Calculated properties

orthorhombic Ge1 O2 Si1 Sr6 in Pmn2<sub>1</sub>, No. 31 by MACE-MPA-0 (machine-learned potential) => volume per atom 26 A^3/atom
orthorhombic Hg1 S2 Te1 Zn2 in Imm2, No. 44, (100) facet, film thickness 6.0 Å by HISS+SOC (remark: doubtful: this k-mesh is coarse for a metal) => valence band maximum below the vacuum level 6.3 eV
orthorhombic Ca1 Cu2 Se4 Si1 in I222, No. 23 by DFT-PBEsol => heat of formation -0.7 eV per atom
Cr3Si-type Mo<sub>3</sub>Al, Fe<sub>Mo</sub> center, dopant: Fe, 8.33% by DFT-r2SCAN => unit-cell edge length a 4.914 angstrom, avg. dopant–NN distance (14 neighbors) 2.843 angstrom, per-atom volume change ΔV/V<sub>0</sub> -1.907 %
trigonal Fe4 Nb1 Ti1 in P-3m1, No. 164, (10-10) facet, film thickness 12.1 Å by DFT-PBEsol (remark: doubtful) => total magnetic moment per atom 0.5 Bohr magnetons per atom
CoGa2 in I4/mmm, (100) surface, 5.9 Å film by WC => density of states within about 0.2 eV of the Fermi energy 0.641 states/eV per atom
Mg3Pb5S8 in Amm2, Be substituting for Mg (site 1 of 2), 1 in 6 by DFT-HSE06 (remark: doubtful: it includes the strain energy of another functional's geometry) => energy of substitution 1.7 eV
A15 W<sub>3</sub>Si, Zn<sub>Si</sub> center, sublattice concentration 1/8 by DFT-HSE06 => density of states within about 0.4 eV of the Fermi energy 0.351 states/eV per atom
Mg4Sn3 in Immm, neutral Sn interstitial, 35-atom cell, Mg-rich by DFT-PBEsol => formation energy E<sub>f</sub> 1.8 eV
tetragonal Al2 Se4 Zn1 in I-42m, No. 121, (101) facet, film thickness 9.7 Å by BLYP => valence band maximum below the vacuum level 5.7 eV
Mg2AgGaSe4 in I-42m, (100) surface, 14.9 Å film by mBEEF (remark: doubtful: it includes the strain energy of another functional's geometry) => surface energy σ 0.7 J m-2
NbWS3Se in Pm, neutral Se vacancy, 36-atom cell, from the pure elements by optB88-vdW (remark: doubtful: it includes the strain energy of another functional's geometry) => formation energy E<sub>f</sub> 2.5 eV
orthorhombic Ba1 Mg1 O5 Y2 in Immm, No. 71, (100) facet, film thickness 3.8 Å by DFT-HSE06 => calculated E<sub>g</sub> 3.7 eV
cubic Co1 Fe1 in Pm-3m, No. 221, (110) facet, film thickness 9.9 Å by DFT-HSE06 => calculated E<sub>g</sub> 0.0 eV [experimental value: bulk Co1 Fe1 (phase not stated): band gap 0 eV (metallic, no gap)]
tetragonal Ir1 Ni1 Sb2 Sr1 in P4/nmm, No. 129, (100) facet, film thickness 9.1 Å by DFT-PBEsol => work function φ 4.0 eV
tetragonal Co1 Pt8 in I4/mmm, No. 139, (110) facet, film thickness 17.5 Å by DFT-r2SCAN => total magnetic moment per atom 0.5 Bohr magnetons per atom